Simulation summary

[HSE06 (on a learned potential's structures, which DFT didn't relax again where its forces were small, with any size correction from that potential's own relaxations, and in HSE06's lattice)] MgAl₂GeN₄ [#121]: migration barrier for interstitial Cu along the easiest path, by HSE06 = 1.195 eV
[HSE06 (on a learned potential's structures, which DFT didn't relax again where its forces were small, with any size correction from that potential's own relaxations, and in HSE06's lattice)] 6H-Ba₄Ta₂O₉ [#176]: migration barrier for interstitial Cu along the easiest path, by HSE06 = 1.579 eV
[a search for hops corrected in HSE06 (with a learned potential, which alone relaxed some or all structures)] Ba₂Sc₂O₅ [#55]: migration barrier for interstitial Cu along the easiest path, by HSE06 = 1.58 eV
[HSE06 (on a learned potential's structures, which DFT didn't relax again where its forces were small, with any size correction from that potential's own relaxations, and in HSE06's lattice)] Fe2B2O5 [P-1]: migration barrier for interstitial Cu along the easiest path, by HSE06 = 0.155 eV
[a search for hops corrected in HSE06 (with a learned potential, which alone relaxed some or all structures)] double perovskite Ba₂InSbO₆, ion: Cu, by: interstitial, directions: 1: migration barrier for interstitial Cu along the easiest path, by HSE06 = 1.11 eV
[HSE06 (on a learned potential's structures, which DFT didn't relax again where its forces were small, with any size correction from that potential's own relaxations, and in HSE06's lattice)] Li₂CoSnO₄ [#10] (remark: here with no correction for the supercell's size): migration barrier for interstitial Cu along the easiest path, by HSE06 = 0.735 eV
[HSE06 (on a learned potential's structures, which DFT didn't relax again where its forces were small, with any size correction from that potential's own relaxations, and in HSE06's lattice)] Ca₂Ta₂O₇ [#227]: migration barrier for interstitial Cu along the easiest path, by HSE06 = 1.973 eV
[HSE06 (on a learned potential's structures, which DFT didn't relax again where its forces were small, with any size correction from that potential's own relaxations, and in HSE06's lattice)] BaGe₂O₅ [#64]: migration barrier for interstitial Cu along the easiest path, by HSE06 = 0.202 eV
[HSE06 (on a learned potential's structures, which DFT didn't relax again where its forces were small, with any size correction from that potential's own relaxations, and in HSE06's lattice)] LiFeGeO₄ [#146], ion: Cu, by: interstitial, directions: 1: migration barrier for interstitial Cu along the easiest path, by HSE06 = 0.518 eV
[HSE06 (on a learned potential's structures, which DFT didn't relax again where its forces were small, with any size correction from that potential's own relaxations, and in HSE06's lattice)] PbThN [#129]: migration barrier for interstitial Cu along the easiest path, by HSE06 = 0.892 eV
[a search for hops corrected in HSE06 (with a learned potential, which alone relaxed some or all structures)] Sr₃(AsO₄)₂ [#166]: migration barrier for interstitial Cu along the easiest path, by HSE06 = 0.19 eV
[HSE06 (on a learned potential's structures, which DFT didn't relax again where its forces were small, with any size correction from that potential's own relaxations, and in HSE06's lattice)] Mg₂InTaO₆ [#146] (remark: here with no correction for the supercell's size): migration barrier for interstitial Cu along the easiest path, by HSE06 = 1.545 eV
[HSE06 (on a learned potential's structures, which DFT didn't relax again where its forces were small, with any size correction from that potential's own relaxations, and in HSE06's lattice)] Sr₃Ge₂O₇ [#139]: migration barrier for interstitial Cu along the easiest path, by HSE06 = 0.347 eV
[HSE06 (on a learned potential's structures, which DFT didn't relax again where its forces were small, with any size correction from that potential's own relaxations, and in HSE06's lattice)] Ba₃Nb₄O₁₂ [#229]: migration barrier for interstitial Cu along the easiest path, by HSE06 = 4.182 eV
[HSE06 (on a learned potential's structures, which DFT didn't relax again where its forces were small, with any size correction from that potential's own relaxations, and in HSE06's lattice)] CaSeO4 [I41/a]: migration barrier for interstitial Cu along the easiest path, by HSE06 = 0.998 eV
[HSE06 (on a learned potential's structures, which DFT didn't relax again where its forces were small, with any size correction from that potential's own relaxations, and in HSE06's lattice)] BiSbO₄ [#52], ion: Cu, by: interstitial, directions: 1 (remark: here with no correction for the supercell's size): migration barrier for interstitial Cu along the easiest path, by HSE06 = 0.605 eV